Simulation summary

When cleavage through a sheet of Ca on Rh sites in the (111) plane of Rh (Fm-3m) (4.0 Ca per nm² or 1 per 4 primitive cells of the plane, neutral cell, cut between atomic planes 2.19 Å apart) is calculated with r2SCAN+rVV10 on r2SCAN geometries (remark: not checked against measurements; r2SCAN probably overstates the clean faces' magnetism), the change in the rigid work of separation per Ca atom (from the pure crystal's) is -0.90 eV, the peak traction (in rigid separation, estimated at r2SCAN's peak opening) is 31.0 GPa and the relative change in the peak traction (from the pure crystal's, estimated at r2SCAN's peak opening) is -16.3 %.